Computed values

Calculations on an O vacancy with added OH near the interface of SiO2 on Si(001) (model 2) (d_int = 0.8 Å (in Si, from interface #1)) with TASK (remark: one site in one model; a lower structure may be missing; the same calculation in HSE06 missed its lab check) yield a thermodynamic transition level ε(+1/-1) relative to the Si valence band maximum of 0.74 eV.
With HSE, we obtain for interstitial H near the Si(001)/HfSiO4 interface (d = 7.9 Å into Si, interface 2, lower Si (001)/HfSiO4, q = +1: bonded to 2 Si, q = -1: bonded to 1 Si) (remark: one site in one model; this method missed its lab check) a thermodynamic transition level ε(+1/-1) relative to the Si valence band maximum of 0.78 eV, a trap depth below the Si conduction band, +1/-1 transition of 0.34 eV, a (+1/-1) charge transition level above the VBM of amorphous HfSiO4 of 4.04 eV and a (+1/-1) charge transition level below the CBM of amorphous HfSiO4 of 1.86 eV.